DFT results

Calculations on vacancy-mediated migration of Ta in orthorhombic rhodium monosilicide (RhSi) in Pnma (on Rh's site, paired with a vacancy of Rh, axes b < a < c, rich limits set by the pure elements or spontaneous vacancies, ignoring other compounds) with RPBE on r²SCAN geometries (remark: the same calculation in r2SCAN missed its lab check; may not be converged with the cell's size; an upper bound; diffusion in real samples may be far faster) yield a Rh-rich activation energy for diffusion via equilibrium vacancies of 5.03 eV and a Si-rich activation energy for diffusion via equilibrium vacancies of 3.45 eV.
Calculations on Mg migration by the vacancy mechanism in HfB2 in P6/mmm (on Hf's site, paired with a vacancy of Hf, rich limits set by the pure elements or spontaneous vacancies, ignoring other compounds) with optB86b-vdW on r²SCAN geometries (remark: the same calculation in r2SCAN missed its lab check; may not be converged with the cell's size; diffusion in real samples may be far faster) yield a Hf-rich activation energy for diffusion via equilibrium vacancies of 10.78 eV and a B-rich activation energy for diffusion via equilibrium vacancies of 7.66 eV.
With PBEsol on r²SCAN geometries, we obtain for vacancy-mediated migration of Au in cubic ScAl in Pm-3m (on Al's site, paired with a vacancy of Al, rich limits set by the pure elements or spontaneous vacancies, ignoring other compounds) (remark: the same calculation in r2SCAN missed its lab check; the whole cell distorts, so it may depend on the cell's size; an upper bound; diffusion in real samples may be far faster) a Sc-rich activation energy for diffusion via equilibrium vacancies of 3.00 eV and an Al-rich activation energy for diffusion via equilibrium vacancies of 3.93 eV.
Calculations on Mn migration by the vacancy mechanism in Ni2Si in Pnma (on Ni's site, paired with a vacancy of Ni, axes b < a < c, rich limits set by the pure elements or spontaneous vacancies, ignoring other compounds) with PBEsol on r²SCAN geometries (remark: the same calculation in r2SCAN missed its lab check; diffusion in real samples may be far faster) yield a Ni-rich activation energy for diffusion via equilibrium vacancies of 2.49 eV and a Si-rich activation energy for diffusion via equilibrium vacancies of 1.56 eV.